| formula | symmetry | case | functional | remark | result |
|---|---|---|---|---|---|
| monoclinic Ba3 Li4 Sn8 | C2/m | r2SCAN structure, axes b < c < a | HSE06 + Boltzmann transport with a constant mean free path | the same calculation in r2SCAN missed its lab check; a component's sign depends on the scattering that is assumed; so anisotropic that a polycrystal's value can lie far from the mean | ordinary ⟨R_H⟩ (295 K, B → 0, orientation average) -49.6 ×10⁻¹⁰ m³/C |
| reaction Ru(acac)2(CO)2* + O* → Ru(acac)2(CO)* + CO2* on Ru(10-15) | - | acac: acetylacetonate | rev-vdW-DF2 | this method missed its lab check; only an estimate, as no saddle converged | E_TS − E_IS, with the reactants adsorbed separately as the initial state 1.59 eV |